First-principles data

compound; symmetry; functional; remark; result
Li₃PSe₄; P4̄3m; HSE06; -; "elastic constant C44 3.30 GPa; Poisson's ratio (Voigt–Reuss–Hill average) 0.274; speed of sound (longitudinal, polycrystalline) 2.617 km/s; polycrystalline transverse sound velocity 1.460 km/s; ΘD (elastic) 153.9 K"
fluorite-type PtSn₂; -; LDA; -; "elastic constant C44 24.19 GPa; Poisson's ratio (Voigt–Reuss–Hill average) 0.388; speed of sound (longitudinal, polycrystalline) 3.734 km/s; polycrystalline transverse sound velocity 1.600 km/s; ΘD (elastic) 192.0 K"
CsTlPb₂Cl₆; R3; LDA; doubtful: it relaxed to a cell whose proportions differ from the given one's by over 8%; elastic constant C44 1.51 GPa
LaCuO₂; P6₃/mmc; SevenNet-l3i5 (machine-learned potential); -; "elastic constant C44 10.35 GPa; highest zone-center phonon frequency of the computed cell 705.3 cm-1; Poisson's ratio (Voigt–Reuss–Hill average) 0.392"
MnHfN₂; P3m1; SevenNet-0 (machine-learned potential); -; "elastic constant C44 45.94 GPa; Poisson's ratio (Voigt–Reuss–Hill average) 0.342; speed of sound (longitudinal, polycrystalline) 5.311 km/s; polycrystalline transverse sound velocity 2.599 km/s; ΘD (elastic) 377.2 K"
Cd4BeSeTe4; I-4m2; PET-OMAD-S (machine-learned potential); -; "elastic constant C44 21.79 GPa; Poisson's ratio (Voigt–Reuss–Hill average) 0.337; speed of sound (longitudinal, polycrystalline) 3.433 km/s; polycrystalline transverse sound velocity 1.701 km/s; ΘD (elastic) 182.2 K"
ScBiS₃; R3c; PET-OMAD-S (machine-learned potential); -; "elastic constant C44 31.72 GPa; Poisson's ratio (Voigt–Reuss–Hill average) 0.329; speed of sound (longitudinal, polycrystalline) 4.428 km/s; polycrystalline transverse sound velocity 2.238 km/s; ΘD (elastic) 261.2 K"
Pd₃InSnSe₂; R3̄m; PET-OMat-S (machine-learned potential); -; "elastic constant C44 26.93 GPa; Poisson's ratio (Voigt–Reuss–Hill average) 0.332; speed of sound (longitudinal, polycrystalline) 3.570 km/s; polycrystalline transverse sound velocity 1.790 km/s; ΘD (elastic) 218.2 K"